Crystal, Space group, System, Method, Remark, Result
SnRh2Mg4Ge, "P-6m2, hexagonal", -, DFT (r2SCAN), -, bare plasma frequency ωpl 5.01 eV; RMS Fermi velocity 7.64 ×10⁵ m/s; figure of merit ρ0λ 16.3 ×10⁻¹⁶ Ω m²; minimum plasma energy ħω_p 1.96 eV; largest intraband plasma frequency 5.98 eV; ρ × λ (best axis) 11.9 ×10⁻¹⁶ Ω m²
AuNa6Br8, "I4/mmm, tetragonal", -, r2SCAN+rVV10, -, enthalpy of formation -1.44 eV per atom
Co4Y3Ca9O24, "P1, triclinic", -, r2SCAN+U, -, elastic modulus c24 -6.6 GPa; elastic modulus c25 -21.0 GPa; elastic modulus c26 -2.3 GPa; elastic modulus c34 -8.2 GPa; elastic modulus c35 -1.0 GPa; elastic modulus c36 -14.3 GPa
UNa2TeO7, "Ama2, orthorhombic", -, DFT (r2SCAN), -, mean atoms-in-molecules (AIM) charge on Na 0.90 e; mean atoms-in-molecules (AIM) charge on U 3.06 e; mean atoms-in-molecules (AIM) charge on Te 3.49 e; mean atoms-in-molecules (AIM) charge on O -1.19 e
InLaBa3Se6, "R-3c, rhombohedral", -, r2SCAN+rVV10, -, hull distance 0.0 meV per atom; cohesive energy per atom 4.75 eV per atom; calculated density 5.64 g cm⁻³
calcite-type GaBO3, "R-3c, rhombohedral", -, DFT (r2SCAN), -, average atomic basin volume of gallium from Bader analysis 6.9 Å³; average atomic basin volume of boron from Bader analysis 1.4 Å³; average atomic basin volume of oxygen from Bader analysis 11.5 Å³
GaZn12Au6, "R-3, rhombohedral", -, DFT (r2SCAN), -, Au 5d PDOS at EF (states/eV/Au atom) 0.050; Zn 3d PDOS at EF (states/eV/Zn atom) 0.005; Ga 4s PDOS at EF (states/eV/Ga atom) 0.096; Ga 4p PDOS at EF (states/eV/Ga atom) 0.33
TiAg2GeO5, "Cmc2_1, orthorhombic", -, r2SCAN shifted to the HSE06 gap, -, long-wavelength limit of the optical refractive index n∞ 2.18; electronic dielectric constant 4.74; RI at 589 nm 2.27; double refraction at long wavelengths 0.041; optical birefringence at 589 nm 0.044; direct absorption edge (α = 1 μm⁻¹) 2.90 eV
InPd2Te3, "P-3m1, trigonal", -, r2SCAN+rVV10, -, R at λ = 450 nm 59 %; R at λ = 550 nm 65 %; R at λ = 633 nm 66 %; R at λ = 650 nm 66 %
Fe5YP3, "Pnma, orthorhombic", -, DFT (r2SCAN), -, volume per atom 13.3 Å3/atom
Cs2PdI6, Fm-3m, -, r2SCAN+rVV10, -, nearest-neighbour Pd–I distance 2.71 angstrom; nearest-neighbour Cs–I distance 3.99 angstrom
Zn3Cu7La2, "P2/m, monoclinic", -, DFT (r2SCAN), -, volume per atom 16.2 Å3/atom
InFeNa2O4, "P2/m, monoclinic", -, r2SCAN+U, -, 3d orbital population per Fe atom (occupied states) 5.6; barycentre of the filled part of the Fe 3d band referenced to the valence band edge Ev -5.76 eV; 5s orbital population per In atom (occupied states) 0.6; barycentre of the filled part of the In 5s band referenced to the valence band edge Ev -4.76 eV; 5p orbital population per In atom (occupied states) 0.7; barycentre of the filled part of the In 5p band referenced to the valence band edge Ev -3.24 eV
Rb2N3I, "P4/mbm, tetragonal", -, r2SCAN+rVV10, -, dE_g/dP 140 meV/GPa; calculated slope of Eg versus the natural logarithm of volume -2.74 eV; calculated dE_g^dir/d ln V -2.74 eV; incompressibility K 19.5 GPa
GdRh5Si3, P63/m, -, DFT (r2SCAN), -, enthalpy of formation -1.01 eV per atom
Hf3CuZn12, P4/mmm, -, DFT (r2SCAN), -, nearest-neighbour Cu–Zn distance 2.59 angstrom; shortest Zn–Zn bond length 2.59 angstrom; nearest-neighbour Hf–Zn distance 2.80 angstrom
La4FeBi2, I4/mmm, -, r2SCAN+rVV10, -, 6s orbital population per Bi atom (occupied states) 1.6; mean energy of the filled bismuth 6s states measured from the Fermi level -10.81 eV; 6p orbital population per Bi atom (occupied states) 3.8; mean energy of the filled bismuth 6p states measured from the Fermi level -2.37 eV
AgSb2As, "P4mm, tetragonal", antimony-121 Mössbauer spectra, DFT (r2SCAN), -, average isomer shift relative to InSb -2.78 mm/s
LiLa4PdO8, Cmmm, -, r2SCAN shifted to the HSE06 gap, -, calculated onset–gap separation (E_onset − E_gap) 0.00 eV; direct absorption edge (α = 10 μm⁻¹) 1.40 eV; α_direct at λ = 589 nm 22 per μm; ideal solar cell efficiency for a 0.5 μm thick absorber with direct absorption only 32.6 %
alpha-cristobalite BeF2, -, -, DFT (r2SCAN), -, average atomic basin volume of beryllium from Bader analysis 1.3 Å³; average atomic basin volume of fluorine from Bader analysis 16.4 Å³
Ga4Au3IrSr2, "P-4m2, tetragonal", -, DFT (r2SCAN), -, nearest-neighbour Au–Ga distance 2.55 angstrom; nearest-neighbour Ir–Ga distance 2.55 angstrom; nearest-neighbour Sr–Au distance 3.30 angstrom
LiZn5F12, Cmmm, -, DFT (r2SCAN), -, nearest-neighbour Zn–F distance 1.95 angstrom; nearest-neighbour Li–F distance 2.00 angstrom
Al2Cu4ZrHf, "P-6m2, hexagonal", -, DFT (r2SCAN), -, enthalpy of formation -0.38 eV per atom
C5H3AgBrNO3S, "C2/c, monoclinic", -, r2SCAN+rVV10, -, mean atoms-in-molecules (AIM) charge on Br -0.03 e
Ir2MgNa3O6, "C2/m, monoclinic", -, r2SCAN shifted to the HSE06 gap, -, direct absorption edge (α = 10 μm⁻¹) 1.63 eV; α_direct at λ = 589 nm 24 per μm; ideal solar cell efficiency for a 0.5 μm thick absorber with direct absorption only 28.3 %
Ho2LiRbO4, "Cmcm, orthorhombic", -, DFT (r2SCAN), -, valence-band separation Ev1 − Ev2 0.00 eV
Ti4ZnBi, Cmmm, -, DFT (r2SCAN), -, zz component of the Zn electric-field-gradient tensor in its principal axis system -6.39 ×10²¹ V/m²; Zn quadrupolar asymmetry parameter ηQ 0.27; absolute value of eQV_zz/h at the zinc nucleus 18.8 MHz; Zn NQR frequency ν_NQR (highest line) 5.57 MHz; zz component of the Bi electric-field-gradient tensor in its principal axis system -4.87 ×10²¹ V/m²; Bi quadrupolar asymmetry parameter ηQ 0.87
ZnRuSc, "Imma, orthorhombic", -, DFT (r2SCAN), -, Sc 3d PDOS at EF (states/eV/Sc atom) 0.77; Ru 4d PDOS at EF (states/eV/Ru atom) 0.90; Zn 3d PDOS at EF (states/eV/Zn atom) 0.021
Al6Ni4La, "P-6m2, hexagonal", -, DFT (r2SCAN), -, bare plasma frequency ωpl 4.34 eV; RMS Fermi velocity 4.63 ×10⁵ m/s; figure of merit ρ0λ 13.5 ×10⁻¹⁶ Ω m²; minimum plasma energy ħω_p 3.51 eV; largest intraband plasma frequency 5.65 eV; ρ × λ (best axis) 8.08 ×10⁻¹⁶ Ω m²
BaCaAu2Al2, P-3m1, -, DFT (r2SCAN), -, Ba 5d PDOS at EF (states/eV/Ba atom) 0.59; Ca 3d PDOS at EF (states/eV/Ca atom) 0.49; Au 5d PDOS at EF (states/eV/Au atom) 0.096; Al 3p PDOS at EF (states/eV/Al atom) 1.12
GaPd4Sc5, "P4/mmm, tetragonal", -, DFT (r2SCAN), "metallic, and in good metals electrons carry most of the heat", K/G 2.71; longitudinal speed of sound 5.04 km s⁻¹; transverse acoustic velocity 2.50 km s⁻¹; mean acoustic wave velocity 2.81 km s⁻¹; Debye temperature 319 K; minimum phonon thermal conductivity 0.81 W/mK
AuPdF5, "P-1, triclinic", -, DFT (r2SCAN), -, average palladium spin moment with its induced spin polarisation included 1.9 μB